DFT results

We ran r2SCAN meta-GGA on rhombohedral In2Ti5N3 (0001) (space group R-3m) (Ti-terminated, with N beneath and, on the other side, In-terminated, with Ti and N beneath) and found that its average surface energy of the two slab faces is 1.92 J m-2 and its average tensile surface stress (τ11 + τ22)/2 is 1.2 N/m.

We ran r2SCAN meta-GGA on rhombohedral MgHgS2 (01-18) (space group R3m) (terminated by HgS (out of MgHgS2), with MgHgS2 beneath and, on the other side, terminated by MgS (out of MgHgS2), with MgHgS2 beneath) and found that its average surface energy of the two slab faces is 0.47 J m-2 and its average tensile surface stress (τ11 + τ22)/2 is 0.0 N/m.

When monoclinic SrCa5O6 (111) (space group C2/m) (SrCaO2-terminated, with Ca2O2 beneath and, on the other side, Ca2O2-terminated, with Ca2O2 beneath) is calculated with r2SCAN meta-GGA, the average surface energy of the two slab faces is 1.17 J m-2, the occupied surface-state energy referenced to the valence band top is 0.20 eV, the offset of the empty surface band minimum below the bulk CBM is 0.91 eV and the average tensile surface stress (τ11 + τ22)/2 is 0.8 N/m.

When monoclinic HfZrO4 (100) (space group P21/c) (O-terminated, with Zr beneath and, on the other side, O-terminated, with Hf beneath) is calculated with r2SCAN meta-GGA, the average surface energy of the two slab faces is 1.57 J m-2, the occupied surface-state energy referenced to the valence band top is 0.21 eV and the average tensile surface stress (τ11 + τ22)/2 is 0.4 N/m.

We ran r2SCAN meta-GGA on orthorhombic W3Mo (011) (space group Immm) (Mo-terminated, with W beneath and, on the other side, W-terminated, with W and W beneath) and found that its average surface energy of the two slab faces is 3.83 J m-2 and its average tensile surface stress (τ11 + τ22)/2 is 3.5 N/m.

We ran r2SCAN meta-GGA on the (10-14) surface of Ba3Gd4O9 (space group R3) (ending in O over Ba and, on the other side, ending in Gd over O) and found that its average surface energy of the two slab faces is 1.05 J m-2 and its average tensile surface stress (τ11 + τ22)/2 is 0.5 N/m.

We ran r2SCAN meta-GGA on the (10-10) surface of ScCo6Ge6 (space group P-62m) (ending in 2 Ge over 2 Co and, on the other side, ending in ScCo2Ge2 over 2 Ge) and found that its average surface energy of the two slab faces is 1.63 J m-2 and its average tensile surface stress (τ11 + τ22)/2 is 0.6 N/m.

We ran r2SCAN+rVV10 on trigonal Cd2TeSe (10-12) (space group P3m1) (terminated by half a plane of Cd, with Te beneath and, on the other side, terminated by half a plane of Cd, with Se beneath) and found that its average surface energy of the two slab faces is 0.51 J m-2, its occupied surface-state energy referenced to the valence band top is 0.24 eV and its average tensile surface stress (τ11 + τ22)/2 is 0.1 N/m.

We ran r2SCAN+U on monoclinic Ba2Ti6O13 (001) (space group C2/m) (terminated by Ba (out of BaTi), with O beneath and, on the other side, O-terminated, with Ti (out of BaTi) and O beneath) and found that its average surface energy of the two slab faces is 1.13 J m-2, its offset of the empty surface band minimum below the bulk CBM is 0.29 eV and its average tensile surface stress (τ11 + τ22)/2 is 1.1 N/m.

We ran r2SCAN meta-GGA on tetragonal Ta2CrB2 (110) (space group P4/mbm) (Ta-terminated, with 2 Cr beneath and, on the other side, B-terminated, with Ta2B2 beneath) and found that its average surface energy of the two slab faces is 3.95 J m-2 and its average tensile surface stress (τ11 + τ22)/2 is 3.8 N/m.

When monoclinic PtRhTe4 (10-1) (space group P2/m) (Te-terminated, with Pt beneath and, on the other side, Te-terminated, with Rh beneath) is calculated with r2SCAN+rVV10, the average surface energy of the two slab faces is 0.69 J m-2 and the average tensile surface stress (τ11 + τ22)/2 is 0.7 N/m.

When tetragonal Cr3Al4 (103) (space group I4/mmm) (Al-terminated, with Al beneath and, on the other side, Al-terminated, with Cr beneath) is calculated with r2SCAN meta-GGA, the average surface energy of the two slab faces is 1.91 J m-2 and the average tensile surface stress (τ11 + τ22)/2 is 0.9 N/m.

We ran r2SCAN+U on CoPtO2 delafossite (0001) (Pt-terminated, with O beneath and, on the other side, O-terminated, with Co beneath) and found that its average surface energy of the two slab faces is 2.92 J m-2 and its average tensile surface stress (τ11 + τ22)/2 is 3.5 N/m.

When triclinic Bi14MoO24 (112) (space group P1) (BiO-terminated, with Bi2O2 and Bi2O4 beneath and, on the other side, BiO-terminated, with Bi2O2 and BiO3 beneath) is calculated with r2SCAN meta-GGA, the average surface energy of the two slab faces is 0.25 J m-2 and the average tensile surface stress (τ11 + τ22)/2 is 0.2 N/m.

When rhombohedral Zr2Ru3Sb2 (10-11) (space group R3m) (Sb-terminated, with Ru, Zr, Ru, Sb and Ru beneath and, on the other side, Zr-terminated, with Ru, Sb, Ru, Zr and Ru beneath) is calculated with r2SCAN meta-GGA, the average surface energy of the two slab faces is 1.95 J m-2 and the average tensile surface stress (τ11 + τ22)/2 is 1.7 N/m.

We ran r2SCAN meta-GGA on the (112) surface of AlVO4 (space group I-4) (ending in half a plane of O over 2 O and AlV and, on the other side, ending in half a plane of O over AlV) and found that its average surface energy of the two slab faces is 0.84 J m-2, its occupied surface-state energy referenced to the valence band top is 0.55 eV and its average tensile surface stress (τ11 + τ22)/2 is -0.2 N/m.